Calculated properties

Compound & Symmetry & Theory & ΔH$_{f}$ [eV/atom] \\
\hline
GeNi$_{3}$Pd$_{2}$RuSi$_{2}$ & Amm2 & PET-OMat-S (machine-learned potential) & -0.48 \\